DFT results

According to r²SCAN with semicore states, an In atom (bonded to 5 O at 2.06 to 2.25 Å) in amorphous indium gallium oxide with an atomic In:Ga ratio of 2:1 (defect-free, quenched sample 8) (remark: such values missed their lab check, which had only other elements; a learned potential made the glass) has a C_Q (e²qQ/h) of ¹¹⁵In of 240 MHz.
At the HSE06 on r²SCAN geometries level, an In atom (bonded to 4 O; 3.02 Å from the defect) at an O vacancy holding two H (charge +2; as one H on metal and a hydroxyl; the missing O was bonded to 4 Zn; nearest metals Zn at 1.8 Å, Zn at 2.1 Å, Zn at 2.7 Å, Zn at 2.9 Å and Ga at 3.5 Å) in amorphous indium gallium zinc oxide with an atomic ratio of In:Ga:Zn = 1:3:6 (remark: such values missed their lab check, which had only other elements; a learned potential made the glass; the sign means little, as η is near 1) shows a C_Q (e²qQ/h) of ¹¹⁵In of -323 MHz.
At the HSE06 on r²SCAN geometries level, an In atom (bonded to 5 O; to 6 O without the defect; 2.45 Å from the defect) at an O vacancy holding one H (charge -1; as H on metal; the missing O was bonded to 1 In, 1 Ga and 2 Zn; nearest metals Zn at 1.8 Å, Zn at 1.9 Å, Ga at 2.1 Å, In at 2.4 Å and In at 3.4 Å) in amorphous indium gallium zinc oxide with an atomic ratio of In:Ga:Zn = 2:3:1 (remark: such values missed their lab check, which had only other elements; a learned potential made the glass; metals trap two of the electrons, and in HSE06 such forms are almost never as stable as charge +1) shows a C_Q (e²qQ/h) of ¹¹⁵In of -363 MHz.
At the HSE06 on r²SCAN geometries level, an In atom (with a share of the trapped electrons; neighbours O at 2.15, 2.15, 2.22, 2.23 and 2.50 Å; nearest metal In at 2.98 Å; 2.0 Å from the defect) at an O vacancy with one H 4.1 Å away (charge -1; as H on metal; the missing O was bonded to 2 Ga and 1 Zn; the metals nearest to the vacant site are In at 2.0 Å, In at 2.1 Å, In at 2.4 Å, Ga at 2.8 Å and Ga at 3.5 Å) in amorphous InGaZnO4 (remark: such values missed their lab check, which had only other elements; a learned potential made the glass; it may ionize in a larger cell; metals trap two of the electrons, and in HSE06 such forms are almost never as stable as charge +1) shows a C_Q (e²qQ/h) of ¹¹⁵In of 170 MHz and a η (EFG) of 0.70.